{"formula": "Pt2CaGe2", "sg": "No. 139", "xc": "r2SCAN", "magnetic moment per atom [μ_B/atom]": 0.0}
{"formula": "Be4CuV", "sg": "No. 164", "xc": "r2SCAN", "magnetic moment per atom [μ_B/atom]": 0.1}
{"formula": "zinc-blende LiI", "sg": "F-43m", "xc": "r2SCAN+rVV10", "magnetic moment per atom [μ_B/atom]": 0.0}
{"formula": "Sn2La3Na3Se8", "sg": "No. 5", "xc": "HSE06", "magnetic moment per atom [μ_B/atom]": 0.0}